r²SCAN gives ScNiAs in Pnma, orthorhombic a heat of formation of -1.09 eV per atom.
r²SCAN predicts that YIrWO6 in Pna21 has a heat of formation of -2.35 eV per atom.
r²SCAN gives ZrIr2Pd2 in Cmmm a heat of formation of -0.66 eV per atom.
r2SCAN+rVV10 predicts that Ba3Ag4 in Immm, orthorhombic has a heat of formation of -0.24 eV per atom.
r²SCAN gives YBiO3 in P4/nmm, tetragonal a heat of formation of -2.54 eV per atom.
r2SCAN+rVV10 gives Ca4MgTe5 in R-3m, rhombohedral a heat of formation of -1.72 eV per atom.
r²SCAN predicts that scheelite-type SrMoO4 has a heat of formation of -2.77 eV per atom. Measurements on it find a formation enthalpy of -371.3 kcal/mol (298 K).
r2SCAN+rVV10 predicts that ordered AcAs0.5P0.5 in R-3m, rhombohedral has a heat of formation of -1.76 eV per atom.
r2SCAN+rVV10 predicts that ordered CaMg2As0.5P1.5 in P-3m1, trigonal has a heat of formation of -1.14 eV per atom.
r2SCAN+U predicts that YBi11W4Te4O42 in P1, triclinic has a heat of formation of -1.71 eV per atom.
r²SCAN gives Si2SeS3 in I41/acd a heat of formation of -0.69 eV per atom.
r²SCAN gives BaLa2O4 in Pnma, orthorhombic a heat of formation of -3.43 eV per atom.
r²SCAN gives P4O6 in Cmcm a heat of formation of -1.60 eV per atom. In the lab, P4O6 (P21/m) shows a formation enthalpy of -1640.1 kJ/mol, or -1.6998 eV/atom (298 K).
r2SCAN+rVV10 predicts that Al8O7Cl8 in Cmm2, orthorhombic has a heat of formation of -2.49 eV per atom.
PBEsol gives KLa2Te3 in P63/mmc, hexagonal a heat of formation of -1.49 eV per atom.
vdW-DF3-opt2 predicts that BaZrSe3 in Pnma, orthorhombic has a heat of formation of -1.73 eV per atom.
r2SCAN+rVV10 predicts that KTmZrSe4 in Pnma, orthorhombic has a heat of formation of -1.82 eV per atom.
r²SCAN gives KGd2Ru8Si4As4 in P4/mmm, tetragonal a heat of formation of -0.67 eV per atom.
r2SCAN+rVV10 gives Mg7Zn8AlOF31 in Cmm2, orthorhombic a heat of formation of -3.20 eV per atom.
r²SCAN gives Ti4Os5Ge in C2/m, monoclinic a heat of formation of -0.67 eV per atom.
r²SCAN gives K6Li16Au7 in Fm-3m, cubic a heat of formation of -0.25 eV per atom.
r²SCAN gives Ni13Pd4PtIn6N4 in Pmm2, orthorhombic a heat of formation of -0.19 eV per atom.
HSE06 gives TiVO4 in C2221, orthorhombic a heat of formation of -2.88 eV per atom.
r2SCAN+rVV10 gives CsMgHfF7 in Cmcm, orthorhombic a heat of formation of -3.87 eV per atom.